DFT results

Zn2Mn3O8 (C2/m) by DFT-r2SCAN => density 5.32 g/cc, E_hull (compound itself excluded from the hull) 10 meV per atom, cohesive energy of the solid 4.64 eV per atom; vs measured: Zn2Mn3O8 (ordered spinel): density 5.06 g/cm³ (X-ray density)
Ba2MgAsP (C2/m) by DFT-r2SCAN => density 4.33 g/cc, E_hull (compound itself excluded from the hull) 0 meV per atom, cohesive energy of the solid 3.64 eV per atom
NaSrSnNbO6 (P2_1) by r2SCAN+rVV10 => density 5.57 g/cc, E_hull (compound itself excluded from the hull) -2 meV per atom, cohesive energy of the solid 5.72 eV per atom
ScSn3 (Cmcm) by DFT-r2SCAN => density 6.74 g/cc, E_hull (compound itself excluded from the hull) 27 meV per atom, cohesive energy of the solid 3.78 eV per atom, DOS at the Fermi level 0.37 per eV per atom
Nb4AlC2 (Cmcm) by r2SCAN+rVV10 => density 7.18 g/cc, E_hull (compound itself excluded from the hull) 47 meV per atom, cohesive energy of the solid 7.17 eV per atom, DOS at the Fermi level 0.41 per eV per atom
ordered BiTe0.5S2.5 (Pbam) by r2SCAN+rVV10 => density 6.19 g/cc, E_hull (compound itself excluded from the hull) 91 meV per atom, cohesive energy of the solid 3.04 eV per atom
Ni3Si2 (Cmcm) by DFT-r2SCAN => density 6.94 g/cc, E_hull (compound itself excluded from the hull) 3 meV per atom, cohesive energy of the solid 5.16 eV per atom, DOS at the Fermi level 0.29 per eV per atom; vs measured: Ni3Si2 (orthorhombic, Cmc21): density 6.75 g/cm³
HoThCo4 (Pmmm) by DFT-r2SCAN => density 9.74 g/cc, E_hull (compound itself excluded from the hull) 38 meV per atom, DOS at the Fermi level 0.56 per eV per atom
Hf2NbC3 (C2/c), nonmagnetic calculation by DFT-r2SCAN => density 11.19 g/cc, cohesive energy of the solid 7.95 eV per atom, DOS at the Fermi level 0.245 per eV per atom
Ni2Pd (Immm) by DFT-r2SCAN => density 10.20 g/cc, E_hull (compound itself excluded from the hull) 55 meV per atom, cohesive energy of the solid 4.42 eV per atom, DOS at the Fermi level 1.31 per eV per atom
Zn3Ga2Ge3N8 (P-4) by DFT-r2SCAN => density 6.10 g/cc, E_hull (compound itself excluded from the hull) 12 meV per atom, cohesive energy of the solid 4.16 eV per atom
Sn3SbTe6 (P21/m) by r2SCAN+rVV10 => density 6.26 g/cc, E_hull (compound itself excluded from the hull) 60 meV per atom, cohesive energy of the solid 2.97 eV per atom, DOS at the Fermi level 0.32 per eV per atom